compound, case, functional, remark, (+2/0) charge transition level above the VBM of 4H-SiC [eV]
an O vacancy with added H and OH near the interface of nitrided SiO2 on the polar faces of 4H-SiC, "0.9 Å into the amorphous SiO2 from interface 1, the Si face, (0001), of 4H-SiC against nitrided SiO2", HISS, one site in one model; a lower structure may be missing; the same calculation in HSE06 missed its lab check, 1.39